Simulation summary

We ran r2SCAN+SOC on Si substituting for Ge (site 2 of 3) in ScGe2 (C2/c) (1 in 32) and found that its mean density of states in a window of roughly ±0.4 eV centred on EF is 0.382 states/eV per atom. When Pb3Sn3SeTe5 (P2/m) is calculated with DFT-PBEsol, the heat of formation is -0.35 eV atom⁻¹. We ran DFT-r2SCAN on calcium incorporated on the magnesium sublattice (Ca_Mg) in MgLaCuZn (F-43m) (1/8 substitution) and found that its unit-cell edge length a is 7.002 Å, its average of the 8 shortest interatomic distances from the doping site is 3.117 Å and its change in cell volume per atom is 1.700 %. We ran PBEsol+U on iron incorporated on the cobalt sublattice (Fe_Co) in CoPtO4 (I4_1md) (1/4 substitution) and found that its mean density of states in a window of roughly ±0.4 eV centred on EF is 0.446 states/eV per atom, its spin polarization near the Fermi level is 10.65 %, its net spin magnetic moment per cell is 11.48 μ_B and its maximum spin magnetic moment on a single atom is 4.087 μ_B. We ran DFT-PBEsol on CoRuPt2Ni6Al6 (Imm2) and found that its mean density of states in a window of roughly ±0.4 eV centred on EF is 0.656 states/eV per atom, its max. Γ phonon freq. (computed cell) is 409.4 cm⁻¹ and its energy of mixing ΔE_mix (reference states: CoPtNi3Al3 and RuPtNi3Al3, both in space group Amm2) is 1.070 meV atom⁻¹. When a neutral vacancy on the silicon sublattice (V_Si) (site 9 of 12) in GeSi12C3 (P1) (32-atom host supercell) is calculated with DFT-r2SCAN, the mean radial displacement of the defect's first coordination shell (positive outward) is -0.483 Å and the maximum atomic displacement in the host lattice is 1.451 Å. When TiPt (Pnma) is calculated with DFT-r2SCAN, the mean density of states in a window of roughly ±0.2 eV centred on EF is 0.591 states/eV per atom. When a neutral Sb interstitial in Zr3Pd4Sb4 (I-42m) (33-atom cell, from the pure elements) is calculated with DFT-PBEsol, the defect formation enthalpy ΔHf is 1.72 eV. When a neutral vacancy on the silicon sublattice (V_Si) (next to 2 Co, 4 Hf and 3 Zr) in Hf2ZrCo2Si3 (Cmcm) (48-atom host supercell) is calculated with DFT-HSE06, the mean density of states in a window of roughly ±0.4 eV centred on EF is 0.487 states/eV per atom. When copper incorporated on the gold sublattice (Cu_Au) in ZrAu2Ga (Fm-3m) (1/16 substitution) is calculated with DFT-r2SCAN, the unit-cell edge length a is 6.599 Å, the average of the 8 shortest interatomic distances from the doping site is 2.821 Å and the change in cell volume per atom is -0.937 %. When a (100) slab of Cs2SbOF5 (I4mm) (9.5 Å thick) is calculated with PBEsol+D3(BJ), the ionisation energy is 5.70 eV. When Cd2Cu3Ga (P63/mmc) is calculated with SevenNet-l3i5 (machine-learned potential), the heat of formation is -0.06 eV atom⁻¹. When a sheet of V2Se (P4/nmm) (3 layers) is calculated with LDA+SOC, the mean density of states in a window of roughly ±0.2 eV centred on EF is 0.828 states/eV per atom. When cobalt incorporated on the silver sublattice (Co_Ag) in AgCu2PS4 (Pmn2_1) (1/4 substitution) is calculated with DFT-PBEsol, the net spin magnetic moment per cell is 2 μ_B and the maximum spin magnetic moment on a single atom is 1.518 μ_B. When a (110) slab of Fr2ScInCl6 (Fm-3m) (7.7 Å thick) is calculated with DFT-PBEsol, the CBM depth below vacuum is 2.79 eV. When a (001) surface slab of Mg6Pt5Ag (t_film ≈ 14 Å, surface ∥ parent {101}_tet, In replacing the outermost Mg) is calculated with DFT-PBEsol, the mean nearest-neighbour (NN) spacing is 2.713 Å, the distance between the outermost atomic planes is 12.01 Å and the shortest interatomic distance between a substituted site and the remainder of the film is 2.767 Å. We ran DFT-HSE06 on IrNiRu2Cu2 (C2/m) and found that its calculated E_gap is 0.00 eV. When a neutral vacancy on the lutetium sublattice (V_Lu) (8-fold site) in Lu5Tl3 (P6_3/mcm) (32-atom simulation cell, Tl-rich chemical potentials) is calculated with DFT-HSE06 (remark: doubtful: it includes the strain energy of another functional's geometry), the defect formation enthalpy ΔHf is 1.85 eV. When Sc3RuCoAl3Ga (P-6) is calculated with MACE-MPA-0 (machine-learned potential), the second-order elastic constant C44 is 75.70 GPa, the max. Γ phonon freq. (computed cell) is 317.8 cm⁻¹, the energy of mixing ΔE_mix (reference states: Sc3RuCoGa4 and Sc3RuCoAl4, both in space group P-6) is -34.55 meV atom⁻¹, the ν_VRH is 0.272, the vL (polycrystal) is 6.086 km/s and the transverse sound velocity vt of the polycrystalline aggregate is 3.407 km/s. When a (100) slab of TiPtNiZn (I-4m2) (7.6 Å thick) is calculated with rMS-RPBEl (remark: doubtful: it includes the strain energy of another functional's geometry), the E_surf is 2.09 J m-2. We ran DFT-r2SCAN on a (110) slab of ZrTi2Mn (P4/mmm) (6.4 Å thick) and found that its work function is 4.16 eV. We ran DFT-r2SCAN on BaRuCoO5 (C2/c) (remark: doubtful) and found that its atomic volume is 13.6 Å^3/atom. We ran HSE06+D3 on a two-dimensional structure of HfZr2S6 (R-3) (N = 2 layers) and found that its ionisation energy is 7.05 eV. We ran PET-MAD-S 1.6 (machine-learned potential) on phosphorus incorporated on the sulfur sublattice (P_S) in Pb7S2Se5 (C2/m) (1/6 substitution) and found that its ΔE_sub is 1.42 eV.